First-principles data

Formula & Space group & System & Functional & Strain-induced change in total energy [meV/atom] & Stress along the uniaxial loading direction (positive for tension) [GPa] \\
\hline
ordered Ag3CrO4Br0.5Cl0.5 & P4mm & uniaxially strained by -3% along [100] & PET-MAD-S 1.6+D3(BJ) (machine-learned potential) & 2.583 & -1.742 \\